Calculated properties

clean TiN (100) facet, bis(1-dimethylamino-2-propoxo)copper adsorbed on a full inhibitor layer of aniline (bound by aniline → C6H6N* + ½ H2; 4.5 per nm²), 1.78 nm² supercell by transition-state theory on rev-vdW-DF2//r²SCAN+rVV10 (remark: not checked against measurements; its electronic state is in doubt; with estimated vibrations) => log10 of the rate constant of molecular desorption in s⁻¹ (150 °C) 12.9
bare Cu(111), H2 adsorbed on a full inhibitor layer of thiophene (bound by thiophene → C4H3S* + ½ H2; 4.7 per nm²), 1.48 nm² cell by transition-state theory on rev-vdW-DF2//r²SCAN+rVV10 (remark: r2SCAN+rVV10 missed its lab check on layers' densities and losses) => log10 of the rate constant of molecular desorption in s⁻¹ (150 °C) 12.7, log10 of the rate constant of molecular desorption in s⁻¹ (250 °C) 12.6, log10 of the rate constant of molecular desorption in s⁻¹ (350 °C) 12.5, log10 of the rate constant of molecular desorption in s⁻¹ (450 °C) 12.5
bare Ru(0001), tetraisopropoxohafnium adsorbed on a full inhibitor layer of (dimethylamino)trimethylsilane (bound by SiMe3(NMe2) → SiC5H14N* + ½ H2; 1.9 per nm²), 1.57 nm² cell by transition-state theory on rev-vdW-DF2//r²SCAN+rVV10 (remark: not checked against measurements; with estimated vibrations) => log10 of the rate constant of molecular desorption in s⁻¹ (150 °C) 12.3
pristine W(110), tetrakis(dimethylamido)hafnium adsorbed on a full inhibitor layer of butanethiol (bound by BuSH → C4H9S* + ½ H2; 6.1 per nm²), 1.48 nm² supercell by transition-state theory on optB88-vdW//r²SCAN+rVV10 (remark: not checked against measurements; with estimated vibrations) => log10 of the rate constant of molecular desorption in s⁻¹ (150 °C) 12.4